DFT results

* GeSe₂ in non-crystalline form, one H2O molecule, at the minimum-energy site of one simulation cell, centre 3.13 Å from the closest atom of the guest-free glass, closest contact H···Se = 2.61 Å: r2SCAN on r2SCAN+rVV10 geometries (remark: not checked against measurements; a learned potential made the glass) incorporation energy E_inc (free-gas reference, negative means bound) -0.38 eV
* interstitially incorporated Co in amorphous Na₂Si₂O₅, ensemble mean over amorphous models, lowest-energy site in each: PBEsol on r2SCAN geometries (remark: not checked against measurements; a learned potential made the glass) trap level Et − Ev (2+/+) 1.88 eV, trap level Et − Ev (+/0) 2.58 eV, trap level Et − Ev (0/-) 3.63 eV
* SiH3SiH2SiH2 adsorbed on Ru/Si-terminated CsCl-type RuSi(110) precovered with 3.1 PF3 per nm², supercell area of 0.97 nm²: rev-vdW-DF2 (remark: this method missed its lab check on clean surfaces; an adsorbate has partly split) E_f (vs. SiH₄(g), H₂(g)) -2.22 eV, ΔΔE_ads vs. clean surface (positive = weaker binding) 1.11 eV
* Al(CH₃)₃* dissociation into Al(CH₃)₂* and CH₃* on I-precovered Mo(110) (5.3 I/nm²), supercell area of 1.12 nm²: optB88-vdW//rev-vdW-DF2 (remark: the same calculation in rev-vdW-DF2 missed its lab check on clean surfaces' barriers; getting through the layer probably has a higher barrier; DFT didn't follow the whole path) forward barrier Ea,fwd, referenced to the adsorbed reactant 0.34 eV, transition-state energy referenced to the vapor-phase reactant -0.27 eV
* W (tungsten) [Pm3̄n], vacancy-mediated migration of lithium, occupying the W lattice site, associated with a missing W atom: r2SCAN Bader charge on Li in the most stable configuration 0.84 e, m_Li, lowest-energy state 0 μ_B, defect relaxation volume in the ground state -7.4 Å^3, closest Li-W contact in the lowest-energy structure 2.69 Å
* Pd₂Al₃ [P3̄m1], oxygen in an interstitial position, with one palladium atom dislodged from its original site: r2SCAN (remark: not checked against measurements; a lower pair with a displaced host atom isn't counted) ΔEf relative to the most stable O site (Pd-rich limit set by E_f = 0 for a native defect) 0.00 eV, ΔEf relative to the most stable O site (Al-rich limit set by E_f = 0 for a native defect) 0.63 eV, relative formation energy of O (most stable site = 0) at chemical potentials midway between the two limits 0.10 eV
* the reaction COOH* → CO2* + H* on Si-terminated HfSi(210) (axes b < c < a): rev-vdW-DF2 dTS(O-H), breaking bond 1.31 Å, absolute value of the transition-state imaginary frequency, frozen slab 1402 cm^-1, net Bader charge of the adsorbate at the transition state -1.55 e, ZPE difference between transition state and initial state -0.16 eV
* interstitially incorporated Bi in amorphous Ta₅₀Si₂₀N₃₀, seeded in the largest open-volume sites and relaxed, site-averaged: r2SCAN (remark: this method missed its lab check; a learned potential made the glass; an estimate, as the glass settled further at some sites; single hops understate the barrier to diffusion) E_sol at the saddle point of the easiest hop, referenced to bulk Bi 4.88 eV
* first intermediate in the aqueous cleavage of the Sc-O bond of ScF₂(H₂O)-OSc(OH)₂(H₂O) (a cluster model of Sc₂O₃) by H₂O₂ (keeping its O-O bond), 3 further explicit waters, etchant at 1 mol/L, a path on which the metal first binds the new group; at this point: with the bond whole and a new group other than water on the metal: B3LYP-D4/C-PCM scandium–oxygen separation along the bond to the leaving group 2.090 Å
* adsorbate-free Ta (110) facet, S atom (in FS; bonded to F, and to 4 Ta of the surface) of reacted SF6 (split into FS (on Ta) and 5 × F (on Ta)), surface coverage 0.81 nm⁻²: RPBE ΔSCF on r2SCAN+rVV10 geometries (remark: its lab check passed, but had no case like this; other products may be lower) S 2p3/2 core-level binding energy (CLBE, Fermi-level reference, aligned to one measured peak) 163.20 eV
* α-alumina [R3̄c], pair made of gallium incorporated on the aluminum sublattice and magnesium incorporated on the aluminum sublattice, charge 0, spin 1/2, about C1 symmetry, nucleus: O with 2 Al at 1.84 to 1.95 Å and 1 Mg at 2.02 Å, with the most spin: r2SCAN on HSE06 geometries electric quadrupole interaction constant eQV_zz/h of O-17 -10.9 MHz, N↑ − N↓ in the atom's Voronoi cell 0.598 electrons
* tetragonal SrTiO3 [I4/mcm], W on Ti's site, charge +1, spin 1/2, about C1 symmetry, nucleus: Ti with 6 O at 1.88 to 2.03 Å, 3.95 Å from the atom with the most spin: DD-PBE0 on HSE06 geometries (remark: not checked against measurements; some of the distortion may be the host's own) CQ(⁴⁷Ti) -3.88 MHz
* the aqueous cleavage of the Ta-N bond of TaO(OH)2-NHTaO(OH)2 (a cluster model of the oxidised surface of a nitride of Ta) by HCl, 3 further explicit waters, etchant at 1 mol/L, its parts already together, a path on which the metal first binds the new group: B3LYP-D4/C-PCM (remark: this method missed its lab check; the metal has fewer neighbors than in many solids, so may react far more easily than its film; the metal may hold too few waters; ωB97M-V's barriers on metals are below measured ones; forms with a further bridge, which can be much lower, were left out) Gibbs free energy increase at 25 °C between the two points that define the ωB97M-V barrier 38.8 kJ mol⁻¹
* the reaction PH2* → PH* + H* on Al/Ru-terminated RuAl(110): RPBE//rev-vdW-DF2 (remark: not checked against measurements) reaction energy for separately adsorbed reactants and products -0.23 eV
* antipolar o-ZrO₂ (Pbca) doped with 6.25 cat.% Ta and with N on 3.12% of the anion sites, stress-free, Zr₃₀Ta₂O₆₂N₂ SQS supercell, one configuration: r2SCAN+rVV10 average Bader charge of Ta 2.96 e, average Bader charge of Zr 2.68 e, average Bader charge of N -1.63 e, average Bader charge of O -1.34 e
* phosphorus on the indium site near the Al₂O₃/InP(001) interface (In-terminated InP), interface 1, upper (001) surface of InP, cation-terminated, adjoining Al₂O₃: site 0.4 Å within InP, bonded to 3 O + 2 P: r2SCAN (remark: one site in one model; a metastable level in HSE06; a charge may be bound only by the small cell; the same calculation in HSE06 missed its lab check) Et − Ev (+1/0), InP 0.36 eV
* gas-phase abstraction channel Ni(dmap)2 + OH → Ni(CH₃N(CH₂)CH₂CH(CH₃)O)(dmap) + H₂O, dmap: 1-dimethylamino-2-propoxide: r2SCAN-D4//ωB97X-D3(BJ) (ωB97X-V for some structures) (remark: the same calculation in ωB97M-V missed its lab check on activation energies) 298 K activation enthalpy for the doublet channel measured from the separated-reactant asymptote -109.2 kJ mol⁻¹
* low-density amorphous InGaZnO₄ (5.53 g/cm³), O atom (neighbours Ga at 1.85 Å (which has 4 O), Ga at 1.87 Å (4 O), In at 2.21 Å (5 O); 2.94 Å from the defect) at an O vacancy (charge 0; the missing O was bonded to 2 In and 1 Ga; nearest metals Ga at 1.8 Å, In at 1.8 Å, In at 2.7 Å, Ga at 2.9 Å and Zn at 3.3 Å): r2SCAN with a full core hole (remark: such values missed their lab check; a learned potential made the glass) chemical shift of the O K absorption edge onset vs. the same atom with the defect absent -0.17 eV, O K-edge XAS centroid shift vs. the same atom in the defect-free structure 0.12 eV
* the gas-phase dissociative electron attachment e⁻ + P(iPr)3 → P(iPr)2 + iPr⁻: ωB97M-V//ωB97X-D3(BJ) (remark: not checked against measurements) thermochemical onset at 0 K 3.10 eV
* Ti(0001) surface, no adsorbates or surface termination groups, reaction SiMe3(NMe2) → SiMe3* + NMe2* (dissociative adsorption), 1.19 nm² supercell: r2SCAN+rVV10 (remark: not checked against measurements; may bind too weakly, as it quenches the slab's magnetism in r2SCAN+rVV10; r2SCAN+rVV10's magnetism here may be an artefact) energy of adsorption before reaction, with negative values for bound states -0.96 eV
* 2×1-reconstructed Ge(001), otherwise H-terminated, reaction SiH2CH3* + H* → SiH2* + CH4(g) (elimination from an adsorbed fragment; the group's CH3 leaves with the other site's H) at the two atoms of one dimer (Ge-SiH2CH3 and Ge-H), 2.56 nm² supercell: ωB97M-V//r2SCAN+rVV10 (remark: not checked against measurements; the path's product lies well above the lowest) E_rxn to fully separated products 1.76 eV, reaction energy with products still adsorbed 1.62 eV, desorption energy E_des (gaseous product) 0.14 eV
* Zn₀.₆₇Mg₀.₃₃O (wurtzite), Ce content 4.17% of cation sites, compensating cation vacancies 4.17% of cation sites, unstressed, one Zn₂₈Mg₁₆Ce₂O₄₈ SQS, +P to −P along the lowest unconstrained path located, 48 f.u. switched: HSE06 on r2SCAN+rVV10 geometries theoretical band gap (at the transition state) 3.22 eV
* gaseous TaO(OH)(OtBu)2, name: bis(tert-butoxo)(hydroxo)oxotantalum: ωB97X-D3(BJ) zero-point energy EZP 7.327 eV
* fluorinated monoclinic ZrO₂(1̄11) surface at a F coverage of 18.0 nm⁻², reaction Zr(hfac)* + 3 F* → Zr vacancy + ZrF3(hfac)(g) at a top Zr atom (originally bonded to 6 F; already out on the surface, 6.4 Å from its lattice site), rebuilt surface structure, A_cell = 1.33 nm²: ωB97M-V//r2SCAN+rVV10 (remark: not checked against measurements; the surface has many rebuilt forms, and lower ones may exist; the surface is metastable, as it has a lower form) E_des of the etch product 3.09 eV